Computed values

- IrAl (space group Pm-3m), randomly placed interstitial H atoms, 2.8 per 100 lattice sites: PBEsol typical distance from H to the nearest H 5.44 Å, typical distance from H to the nearest Al 2.11 Å, typical distance from H to the nearest Ir 1.71 Å, typical distance from Al to the nearest Al 2.95 Å, typical distance from Al to the nearest Ir 2.56 Å, typical distance from Ir to the nearest Ir 2.96 Å
- molybdenum nitride (Mo2N) (space group I41/amd), random substitution of nitrogen by hydrogen, 3.1 per 100 lattice sites, or 9% of the N sites: PBEsol (remark: the perfect host distorts too; even the perfect host changes shape in PBEsol, so it may not keep this structure) typical distance from H to the nearest H 4.73 Å, typical distance from H to the nearest N 2.91 Å, typical distance from H to the nearest Mo 1.96 Å, typical distance from N to the nearest N 2.82 Å, typical distance from N to the nearest Mo 2.09 Å, typical distance from Mo to the nearest Mo 2.74 Å
- Ir (space group Fm-3m), randomly located hydrogen interstitial defects (H_i), 5.8 per 100 lattice sites: PBEsol typical distance from H to the nearest H 3.46 Å, typical distance from H to the nearest Ir 1.94 Å, typical distance from Ir to the nearest Ir 2.69 Å
- nickel silicide (NiSi2) (space group Fm-3m), randomly located hydrogen interstitial defects (H_i), 2.9 per 100 lattice sites: PBEsol typical distance from H to the nearest H 4.38 Å, typical distance from H to the nearest Ni 2.71 Å, typical distance from H to the nearest Si 2.21 Å, typical distance from Ni to the nearest Ni 3.77 Å, typical distance from Ni to the nearest Si 2.32 Å, typical distance from Si to the nearest Si 2.67 Å
- tantalum nitride (TaN) (space group Fm-3m), random substitution of nitrogen by hydrogen, 5.8 per 100 lattice sites, or 12% of the N sites: PBEsol (remark: the perfect host distorts too) typical distance from H to the nearest H 3.02 Å, typical distance from H to the nearest N 3.04 Å, typical distance from H to the nearest Ta 2.04 Å, typical distance from N to the nearest N 2.91 Å, typical distance from N to the nearest Ta 2.17 Å, typical distance from Ta to the nearest Ta 2.88 Å
- molybdenum silicide (MoSi2) (space group I4/mmm), randomly located hydrogen interstitial defects (H_i), 5.8 per 100 lattice sites: PBEsol typical distance from H to the nearest H 3.35 Å, typical distance from H to the nearest Mo 1.84 Å, typical distance from H to the nearest Si 1.80 Å, typical distance from Mo to the nearest Mo 3.20 Å, typical distance from Mo to the nearest Si 2.56 Å, typical distance from Si to the nearest Si 2.57 Å
- Mo (space group Im-3m), randomly located hydrogen interstitial defects (H_i), 6.0 per 100 lattice sites: PBEsol typical distance from H to the nearest H 3.55 Å, typical distance from H to the nearest Mo 1.83 Å, typical distance from Mo to the nearest Mo 2.67 Å
- Al (space group Fm-3m), randomly placed interstitial H atoms, 12.0 per 100 lattice sites: PBEsol typical distance from H to the nearest H 3.08 Å, typical distance from H to the nearest Al 1.86 Å, typical distance from Al to the nearest Al 2.78 Å